DFT results

1. aminated monoclinic HfO2(001) with 3.8 bridging NH2 and 3.8 bridging OH per square nanometre, band of the bend of OH bonded to two Hf (the lower in wavenumber of 2 such; one mode per cell) at the reacting site before the step N-H* + SiMe3(NMe2) → N-SiMe3* + HNMe2, 1.1 nm² cell: rev-vdW-DF2 (remark: not checked against measurements) infrared intensity I_⊥ (per cell, field perpendicular to the surface plane) 11 km/mol